PBEsol run on ZrTiNb2N4 (P3m1), O substituting for N (next to 3 Nb and 3 Ti), 1 in 16 finished: energy of substitution = -1.4 eV
MS0 run on tetragonal Cu₂PS₄ (I4̄2m), As-for-P substitution (As(P)), 1 of 8 replaced (remark: doubtful: it includes the strain energy of another functional's geometry) finished: energy of substitution = 1.0 eV
rev-vdW-DF2 run on monoclinic HfZr₂TiN₄ (C2/m), neutral Hf-site vacancy (V(Hf)), 32 atoms/cell finished: density of electronic states g(E) within roughly 0.4 eV on either side of the Fermi level = 0.288 states/eV per atom
LDA run on orthorhombic Nb₆WIr (Amm2), Sn-for-Nb substitution (Sn(Nb)) (site 1 of 4), 1 of 24 replaced (remark: doubtful: it includes the strain energy of another functional's geometry) finished: energy of substitution = 0.5 eV
vdW-DF2 run on Hf2Se3 (P-31c), neutral Hf interstitial, 40-atom cell, Hf-rich finished: formation enthalpy = 1.7 eV
HISS run on Mg2NiO3 (P-3m1), (11-20) surface, 6.0 Å film finished: theoretical VBM–CBM gap = 3.5 eV
HISS run on monoclinic Zr₈N₃O₂(110) (C2/m), 5.5-Å-thick slab (remark: doubtful: it includes the strain energy of another functional's geometry) finished: γ_surf = 1.9 J/m²
PBEsol run on monoclinic Sr₆S₅Se (C2/m) (remark: doubtful) finished: CBM effective mass = 0.40 m₀
HSE06 run on tetragonal VW₂Ge₃Si₃ (I4mm), In-for-Ge substitution (In(Ge)) (next to 1 Ge, 4 Si, 1 V and 4 W), 1 of 12 replaced finished: density of electronic states g(E) within roughly 0.4 eV on either side of the Fermi level = 0.237 states/eV per atom
HISS run on pyrite-type FeTe₂(001) (Pa3̄), 12.4-Å-thick slab finished: theoretical VBM–CBM gap = 1.7 eV; vs measured: bulk FeTe2 (marcasite, Pnnm): band gap = 0.92 eV (polycrystal, thermal gap, from data above 600 K)
r²SCAN+D3(BJ) run on Zr2Pt2Se7Te (P3m1), Ta substituting for Zr (site 1 of 2), 1 in 6 finished: unit-cell parameter a = 3.761 Å, length of lattice vector c = 23.33 Å, mean dopant-site bond length (CN = 6) = 2.617 Å, change in average atomic volume = -0.441 %
SevenNet-l3i5 (machine-learned potential) run on SrSnO3 (C2221), F substituting for O (site 1 of 4), 1 in 24 finished: energy of substitution = -0.7 eV